DFT results

Within PBEsol, cubic SrMoO3 [Pm-3m] is found to have a density of states within about 0.2 eV of the Fermi level of 0.347 states/eV per atom.

Within LAK, TiNb2TaC4 [P2/m] is found to have a density of states within about 0.2 eV of the Fermi level of 0.326 states/eV per atom.